DFT results

crystal; space group; system; method; result
trigonal Al2NiPd3Zr2; P3m1; neutral Ni vacancy, vs. pure elements, 32 atoms/cell; MACE-MPA-0 (machine-learned potential); defect formation energy 1.88 eV
monoclinic Co4Ir4RhTi3; P2/m; -; DFT-PBEsol; "shear modulus (Hill average) 140.8 GPa; Young's modulus (Hill average) 361.4 GPa; highest zone-centre vibration of the computed cell 292.7 cm⁻¹; energy of mixing from Ti3RhCo8 and Ti3RhIr8 in the P2/m structure -10.36 meV/atom; Poisson's ratio (Hill average) 0.283; longitudinal speed of sound in a polycrystal 5.854 km/s"
hexagonal AsSb3Zr5; P6_3/mcm; Bi at the Sb position, substitution level 1/12; r²SCAN+rVV10+SOC; density of states within about 0.4 eV of the Fermi level 0.530 states/eV per atom
orthorhombic BMgRh3; Amm2; neutral interstitial B, simulation box of 30 atoms; DFT-HSE06; density of states within about 0.4 eV of the Fermi level 0.453 states/eV per atom
monoclinic Hg3SSe2(010) surface; Cc; slab thickness = 6.4 Å; DFT-r2SCAN; "mean distance to the nearest neighbour 2.544 Å; distance between the film's outermost nuclei 4.790 Å; shortest distance between two atoms 2.491 Å"
rhombohedral Co3Ga4; R-3m; Ir at the Co position (11-fold site), substitution level 1/12; DFT-PBEsol; "lattice constant a 4.022 Å; lattice constant c 19.34 Å; mean distance from the doped site to its 11 nearest neighbours 2.602 Å; change in volume per atom 1.859 %"
orthorhombic GeO8TiZr2; C222; neutral Zr on the Ti site, simulation box of 48 atoms; DFT-r2SCAN; "calculated widest gap near the Fermi level 3.336 eV; calculated gap between filled and empty levels 3.336 eV"
tetragonal Ca4GeS5(100) surface; I4; slab thickness = 4.4 Å; DFT-PBEsol; ionization energy 4.27 eV